First-principles data

With r2SCAN+rVV10, we obtain for the etch step (*N)3Si(NH2) + HF(g) + HF(g) → (*N)3SiF + HF(g) + NH3(g) (HF replacing NH2, with a second HF as the proton's relay) on amorphous Si₃N₄ functionalized with NH₂ (4.3/nm²) and NH (4.3/nm²) (reaction site: Si, initial bonds to N: 1.72, 1.75, 1.77 and 1.77 Å, bond broken: 1.72 Å, cell area: 1.16 nm²) (remark: its edge-sharing tetrahedra may be unusually reactive; one patch of a glass that a learned potential made; one site of one small amorphous model; the surface is metastable, as it has a lower form) a new Si-F bond length in the product of 1.61 Å.
With r2SCAN+rVV10, we obtain for the etch step (*NH)(*O)2SiF + HF(g) + NH3(g) → (*NH)(*O)SiF2 + *OH + NH3(g) (HF breaking the Si-O back bond, with NH3 as the proton's relay; NH in place of one of the site's O neighbours) on α-cristobalite SiO₂(101) slab terminated by 4.9 single Si–OH groups per nm² of surface (A_cell = 1.63 nm²) a new Si-F bond length in the product of 1.58 Å and a new O-H bond length in the product of 0.97 Å.
With r2SCAN+rVV10, we obtain for the etch step (*Si)3Si• + CF4(g) → (*Si)3SiF + CF3(g) (the dangling bond taking F from CF4) on Si(111):F with one F per top Si (1.15 nm² slab cell) a new Si–F bond length in the product of 1.60 Å.
Calculations on the etch step (*NH)2(*O)Si(OH) + HF(g) → (*NH)2(*O)SiF + H2O(g) (HF replacing OH, with a neighbouring group of the surface as the proton's relay) on a-Si₂N₂O with coverages of 1.7 nm⁻² for NH₂, 3.4 nm⁻² for OH and 3.4 nm⁻² for NH (Si site with initial bond lengths Si-O 1.62, 1.66 Å and Si-N 1.70, 1.73 Å, breaking the 1.62 Å bond, 1.18 nm² cell) with r2SCAN+rVV10 (remark: its edge-sharing tetrahedra may be unusually reactive; one patch of a glass that a learned potential made; one site of one small amorphous model; the surface is metastable, as it has a lower form) yield a new Si-F bond length in the product of 1.59 Å and a new N-H bond length in the product of 1.02 Å.